Task: estimate the r²SCAN+U+rVV10 result for CsLiCoI4 in P21/m.
Answer: absolute value of the nuclear quadrupole coupling constant of lithium 0.0077 MHz, frequency of the uppermost Li NQR line 0.0044 MHz, zz component of the Co electric-field-gradient tensor in its principal axis system -0.58 ×10²¹ V/m², η_Q(Co) 0.27, absolute value of the nuclear quadrupole coupling constant of cobalt 5.90 MHz and frequency of the uppermost Co NQR line 1.26 MHz

Q: What does r2SCAN give for BaCuTe2S4 in I-42m?
A: The absolute value of the nuclear quadrupole coupling constant of copper is 8.37 MHz, the frequency of the uppermost Cu NQR line is 4.19 MHz, the zz component of the Te electric-field-gradient tensor in its principal axis system is -74.3 ×10²¹ V/m², the η_Q(Te) is 0.00, the zz component of the S electric-field-gradient tensor in its principal axis system is 15.8 ×10²¹ V/m² and the η_Q(S) is 0.53.

Task: estimate the r²SCAN+U result for Sr2YCu2NiO7 in Ima2.
Answer: absolute value of the nuclear quadrupole coupling constant of nickel 30.8 MHz and frequency of the uppermost Ni NQR line 15.4 MHz

Q: What does r²SCAN+rVV10 give for RbZn2InBr6 in C2/c?
A: The absolute value of the nuclear quadrupole coupling constant of zinc is 9.70 MHz, the frequency of the uppermost Zn NQR line is 2.76 MHz, the zz component of the In electric-field-gradient tensor in its principal axis system is -4.96 ×10²¹ V/m², the η_Q(In) is 0.56, the absolute value of the nuclear quadrupole coupling constant of indium is 92.6 MHz and the frequency of the uppermost In NQR line is 15.0 MHz.

Q: What does r2SCAN give for LiSr3AuO6 in R-3c?
A: The absolute value of the nuclear quadrupole coupling constant of strontium is 34.6 MHz, the frequency of the uppermost Sr NQR line is 5.57 MHz, the zz component of the O electric-field-gradient tensor in its principal axis system is 15.8 ×10²¹ V/m², the η_Q(O) is 0.06, the absolute value of the nuclear quadrupole coupling constant of oxygen is 9.75 MHz and the frequency of the uppermost O NQR line is 2.92 MHz.

Task: estimate the r²SCAN+U+rVV10 result for NaMnSn2Cl8 in P2/m.
Answer: absolute value of the nuclear quadrupole coupling constant of manganese 8.45 MHz, frequency of the uppermost Mn NQR line 2.39 MHz, zz component of the Sn electric-field-gradient tensor in its principal axis system 3.42 ×10²¹ V/m² and η_Q(Sn) 0.81

Q: What does r2SCAN give for CsNaSeF6 in P312?
A: The absolute value of the nuclear quadrupole coupling constant of sodium is 1.85 MHz, the frequency of the uppermost Na NQR line is 0.924 MHz, the zz component of the Se electric-field-gradient tensor in its principal axis system is 0.30 ×10²¹ V/m², the η_Q(Se) is 0.00, the zz component of the F electric-field-gradient tensor in its principal axis system is 12.9 ×10²¹ V/m² and the η_Q(F) is 0.02.

Task: estimate the r²SCAN+rVV10 result for Ba2LaMnTe5 in Cmc21.
Answer: absolute value of the nuclear quadrupole coupling constant of manganese 23.8 MHz and frequency of the uppermost Mn NQR line 6.96 MHz

Q: What does r2SCAN give for SrMn2P2 in I4/mmm?
A: The absolute value of the nuclear quadrupole coupling constant of manganese is 24.3 MHz, the frequency of the uppermost Mn NQR line is 7.30 MHz, the zz component of the P electric-field-gradient tensor in its principal axis system is -0.67 ×10²¹ V/m² and the η_Q(P) is 0.00.

Q: What does r2SCAN give for CaBiVO5 in Pbca?
A: The absolute value of the nuclear quadrupole coupling constant of bismuth is 674 MHz, the frequency of the uppermost Bi NQR line is 111 MHz, the zz component of the V electric-field-gradient tensor in its principal axis system is -2.48 ×10²¹ V/m², the η_Q(V) is 0.95, the absolute value of the nuclear quadrupole coupling constant of vanadium is 3.11 MHz and the frequency of the uppermost V NQR line is 0.602 MHz.

Task: estimate the r2SCAN result for BaZrIr in P4/nmm.
Answer: absolute value of the nuclear quadrupole coupling constant of zirconium 31.4 MHz and frequency of the uppermost Zr NQR line 9.42 MHz

Task: estimate the r²SCAN+U result for ZnMnAs2O7 in P21/c.
Answer: absolute value of the nuclear quadrupole coupling constant of manganese 43.5 MHz and frequency of the uppermost Mn NQR line 13.0 MHz

Q: What does r2SCAN give for Zr2Rh5ZnB2 in P4/mbm?
A: The absolute value of the nuclear quadrupole coupling constant of zinc is 4.95 MHz, the frequency of the uppermost Zn NQR line is 1.48 MHz, the zz component of the B electric-field-gradient tensor in its principal axis system is -0.36 ×10²¹ V/m², the η_Q(B) is 0.52, the absolute value of the nuclear quadrupole coupling constant of boron is 0.349 MHz and the frequency of the uppermost B NQR line is 0.182 MHz.

Q: What does r2SCAN give for Ti4SbAsN2 in P-6m2?
A: The absolute value of the nuclear quadrupole coupling constant of arsenic is 71.7 MHz, the frequency of the uppermost As NQR line is 35.9 MHz, the zz component of the N electric-field-gradient tensor in its principal axis system is -0.40 ×10²¹ V/m², the η_Q(N) is 0.00, the absolute value of the nuclear quadrupole coupling constant of nitrogen is 0.198 MHz and the frequency of the uppermost N NQR line is 0.148 MHz.

Q: What does r2SCAN give for BaCa2Al9 in R-3m?
A: The absolute value of the nuclear quadrupole coupling constant of calcium is 0.377 MHz and the frequency of the uppermost Ca NQR line is 0.081 MHz.

Q: What does r2SCAN give for Na2Sn(BO3)2 in R-3?
A: The absolute value of the nuclear quadrupole coupling constant of oxygen is 5.01 MHz and the frequency of the uppermost O NQR line is 1.33 MHz.